Calculated properties

Q: What does PET-MAD-S 1.6 (machine-learned potential) give for CdSb2 (P-3m1)?
A: The volume is 28 Å³/atom.

Task: estimate the r²SCAN result for Cu3AgGe2S4Te2 (P1).
Answer: volume 22 Å³/atom